Simulation summary

the gas-phase dissociative ionization e⁻ + VO(OiPr)2 → V(OiPr)2 + O⁺ + 2 e⁻ was studied in r²SCAN-D4//ωB97X-D3(BJ) (remark: not checked against measurements), where its thermochemical threshold energy at 0 K equals 20.17 eV. Within ωB97M-V/SMD//B3LYP-D4 with no outer waters, aqueous [Fe(CH3N5)(OH)2(H2O)3]⁺ (distorted octahedral, sextet, ligand bound by 1 ring N, protonated at ring N; ligand, in any protonation state: 5-aminotetrazolate) is found to have an intrinsic atomic orbital charge on Fe of 1.85 e, an intrinsic atomic orbital charge on the 5-aminotetrazolate ligand of 0.14 e, a mean intrinsic atomic orbital charge per hydroxide ligand of -0.62 e, a mean intrinsic atomic orbital charge per water ligand of 0.08 e, an intrinsic atomic orbital charge on the most positive H of 0.438 e and a spin population on Fe of 4.26. An In atom (bonded to 5 O; 3.66 Å from the defect) at an O vacancy holding one H (charge +1; as H on metal; the missing O was bonded to 1 In, 2 Ga and 1 Zn; nearest metals Ga at 1.8 Å, In at 2.0 Å, Ga at 2.5 Å, Zn at 2.6 Å and Ga at 3.7 Å) in amorphous InGaZnO_x (In/Ga/Zn molar ratio 1/2/1) was studied in r²SCAN (remark: not checked against measurements; a learned potential made the glass; without the cell's charged background, about 0.2 eV higher per unit of positive charge; with the core hole its sign may differ), where its initial-state In 1s binding-energy shift (relative to its element's mean in the defect-free film) equals 0.07 eV and its initial-state In 1s binding-energy shift (relative to the same atom without the defect) equals 0.05 eV. O_As at the ISF on the (111) plane in aluminum arsenide (F-43m, no. 216) (charge state +1) was studied in r²SCAN (remark: not checked against measurements), where its segregation energy (on the site nearest the fault plane, negative if bound, from the side of the polar fault on which the guest's energy is lower) equals -0.012 eV and its segregation energy (on the lowest site near the fault, negative if bound, from the side of the polar fault on which the guest's energy is lower) equals -0.041 eV. Within LC-ωPBE-D3(BJ)/SMD//B3LYP-D4, the solution-phase reaction SiF(NHSiH3)3 + H2SO4 → SiH3(NH2) + SiF(NHSiH3)2(OS(O)2(OH)) with water as the solvent (non-ionized species at 1 mol·L⁻¹ in pure water, solvent not modeled explicitly) (remark: checked against only a few measurements) is found to have a Gibbs energy of reaction at 25 °C of -32.2 kJ/mol. As on Si's site in β-Si3N4 (P63/m) (charge 0, spin 1/2, about Cs symmetry) was studied in PBEsol on HSE06 geometries (remark: this charge is never the stable one), where its net spin on all the As atoms equals 0.28 electrons, its net spin on all the N atoms equals 0.61 electrons and its net spin on all the Si atoms equals 0.11 electrons. Within PBEsol on r²SCAN geometries, Te on O's site at the prismatic stacking fault on (11-20) in ZnO (P63mc) (with a shift of 1/2[1-101], charge 0) (remark: not checked against measurements) is found to have a segregation energy (on the site nearest the fault plane, negative if bound) of -0.584 eV. one additional Ga atom in normal-density a-SiO2 (bond-switching model) (+3 charge state, Fermi level at the middle of the gap, averaged over supercells using the most stable site in each) was studied in r²SCAN (remark: not checked against measurements; the glass is a bond-switching model), where its solution energy (against bulk Ga) equals 7.13 eV and its solution energy (against a free Ga atom) equals 4.29 eV.